Simulation summary

LDA run on trigonal GaInSb₂ (P3m1, #156), In_Ga× center, supercell size: 36 atoms finished: DOS within ~0.4 eV of E_F = 0.057 states/eV per atom
GGA-PBEsol run on CaMgNi4 (F-43m), Au substituting for Ni, 1 in 16 finished: DOS within ~0.4 eV of E_F = 0.874 states/eV per atom
r2SCAN+D3(BJ) run on trigonal TaWS₃Te (P3m1, #156), v_Te× center, supercell size: 24 atoms finished: DOS within ~0.4 eV of E_F = 0.367 states/eV per atom
r²SCAN run on hexagonal W₂MoC₃ (P-6m2, #187) finished: DOS within ~0.4 eV of E_F = 0.164 states/eV per atom
RPBE run on monoclinic Hf₂ZrTi₂N₅ (C2/m, #12), v_N× center (next to 3 Hf, 2 Ti and 1 Zr), supercell size: 30 atoms finished: DOS within ~0.4 eV of E_F = 0.414 states/eV per atom
r²SCAN run on L12 LaPd₃, Pdᵢ× center, supercell size: 32 atoms (remark: doubtful) finished: DOS within ~0.4 eV of E_F = 0.254 states/eV per atom
GGA-PBEsol run on rhombohedral Hf₂Zr₃Al (R32, #155) finished: DOS within ~0.4 eV of E_F = 0.923 states/eV per atom
PBE+D3(BJ) run on trigonal Zr₄Mo₄S₁₅Br (P3m1, #156) (remark: doubtful) finished: DOS within ~0.4 eV of E_F = 0.267 states/eV per atom
GGA-PBEsol run on cubic Mo₆AlSi (Pm-3, #200), As_Si center, 1 out of 4 finished: DOS within ~0.4 eV of E_F = 0.489 states/eV per atom
LDA run on orthorhombic W₂GeSi₃ (Cmmm, #65) finished: DOS within ~0.4 eV of E_F = 0.162 states/eV per atom
MS2 run on A15 Cr₃Ir (remark: doubtful) finished: DOS within ~0.4 eV of E_F = 1.274 states/eV per atom
r²SCAN run on orthorhombic TiWSi₄ (F222, #22) finished: DOS within ~0.4 eV of E_F = 0.311 states/eV per atom
PBEsol+SOC run on monoclinic Zr₂TiPtSi₄ (Pm, #6) finished: DOS within ~0.4 eV of E_F = 0.546 states/eV per atom
GGA-PBE run on trigonal Nb₂ZrC₃ (P-3m1, #164), O_C center (next to 3 Nb and 3 Zr), 8.33% O-doped finished: DOS within ~0.4 eV of E_F = 0.293 states/eV per atom
GGA-PBE run on orthorhombic CoNi₃Si₈ (Pmmm, #47), Co_Si× center (next to 4 Ni), supercell size: 24 atoms finished: DOS within ~0.4 eV of E_F = 0.388 states/eV per atom
GGA-PBEsol run on Hf2Nb2CN3 (Pm), O substituting for N (site 1 of 3), under -0.75% of biaxial strain in the (001) plane ({0001} on the underlying hexagonal axes), 8.33% O finished: DOS within ~0.4 eV of E_F = 0.296 states/eV per atom